Calculated properties

PET-MAD-S 1.6 (machine-learned potential) run on Ga3N2P(100) (C2, no. 5), 10.1 Å film finished: surface energy = 0.91 J/m²
TM run on CrRu2(100) (Pnma, no. 62), 7.7 Å film (remark: doubtful: it includes the strain energy of another functional's geometry) finished: surface energy = 3.61 J/m²
DFT-PBEsol run on K2VBr6(001) (C2/m, no. 12), 17.8 Å film finished: surface energy = 0.07 J/m²
DFT-HSE06 run on Y4HfRh5 (P4/mmm), (110) surface, 7.0 Å film (remark: doubtful: it includes the strain energy of another functional's geometry) finished: surface energy = 1.42 J/m²
DFT-PBEsol run on ordered AlP0.2As0.2Sb0.6(010) (Imm2, no. 44), 8.4 Å film finished: surface energy = 0.67 J/m²
DFT-PBEsol run on Ti5Ru3 (P4/mmm), (110) surface, 8.6 Å film finished: surface energy = 2.45 J/m²
DFT-r2SCAN run on TaNb2CrN2(100) (P4/nmm, no. 129), 4.6 Å film finished: surface energy = 2.94 J/m²
DFT-r2SCAN run on AuRhO2(10-10) (P6_3/mmc, no. 194), 8.0 Å film finished: surface energy = 1.23 J/m²
DFT-PBEsol run on stannite Cu2CdSiTe4(100), 12.2 Å film finished: surface energy = 0.62 J/m²
r2SCAN+SOC run on TlCdInBr6(11-20) (P312, no. 149), 14.0 Å film (remark: doubtful: it includes the strain energy of another functional's geometry) finished: surface energy = 0.14 J/m²
MACE-MPA-0 (machine-learned potential) run on Mn2Bi3(10-11) (R-3c, no. 167), 8.5 Å film finished: surface energy = 0.68 J/m²
DFT-PBEsol run on Ba2AgSbO6(100) (I4/m, no. 87), 8.4 Å film finished: surface energy = 1.02 J/m²
DFT-HSE06 run on Pd8AuZn2 (C2/m), (001) surface, 5.9 Å film (remark: doubtful: it includes the strain energy of another functional's geometry) finished: surface energy = 1.50 J/m²
r2SCAN+D3(BJ)-ATM run on Mg3RuRh2Sn3 (P-62m), (10-10) surface, 6.5 Å film finished: surface energy = 1.48 J/m²
DFT-HSE06 run on Ca2Au2Al(100) (C2/c, no. 15), 9.8 Å film (remark: doubtful: it includes the strain energy of another functional's geometry) finished: surface energy = 0.61 J/m²
DFT-HSE06 run on Ti4Fe(101) (I4/m, no. 87), 11.0 Å film (remark: doubtful: it includes the strain energy of another functional's geometry) finished: surface energy = 2.42 J/m²
DFT-r2SCAN run on Sc3GeS2(001) (Immm, no. 71), 5.6 Å film finished: surface energy = 1.22 J/m²
HISS+SOC run on Au (C2/m), (110) surface, 9.9 Å film (remark: doubtful: it includes the strain energy of another functional's geometry) finished: surface energy = 0.91 J/m² [experiment: Au (fcc, Fm-3m): mean surface energy = 1.4 J/m²]
r2SCAN+SOC run on tungsten diboride(11-20) (R-3m, no. 166), 11.7 Å film finished: surface energy = 3.55 J/m²
DFT-PBEsol run on BaCu2Te2(010) (Pnma, no. 62), 8.8 Å film finished: surface energy = 0.49 J/m²
DFT-r2SCAN run on VCoPtPd(100) (I-4m2, no. 119), 3.7 Å film (remark: doubtful: it includes the strain energy of another functional's geometry) finished: surface energy = 2.20 J/m²
BLYP run on Pt3Pd2Zn4(10-10) (P-3m1, no. 164), 11.1 Å film (remark: doubtful: it includes the strain energy of another functional's geometry) finished: surface energy = 1.10 J/m²
DFT-PBEsol run on MnFe5Ni4 (P4mm), (110) surface, 5.2 Å film finished: surface energy = 2.73 J/m²
DFT-PBEsol run on PdNi4(100) (C2/m, no. 12), 7.2 Å film finished: surface energy = 2.27 J/m²